Calculated properties

compound, case, method, remark, electric quadrupole coupling constant C_Q of the O-17 nucleus [MHz]
amorphous InGaZnO4 with a low mass density of 4.75 g cm⁻³, "O atom (bonded to 2 In and 2 Zn; 2.77 Å from the defect) at an O vacancy holding one H (charge -1; as H on metal; the missing O was bonded to 2 In, 1 Ga and 1 Zn; nearest metals Zn at 2.1 Å, Ga at 2.2 Å, In at 2.6 Å, Ga at 3.2 Å and In at 3.2 Å)", LAK on r2SCAN geometries, "such values missed their lab check; a learned potential made the glass; it may ionize in a larger cell; metals trap two of the electrons, and in HSE06 such forms are almost never as stable as charge +1; includes a lasting rearrangement of the glass; the sign means little, as η is near 1", 3.67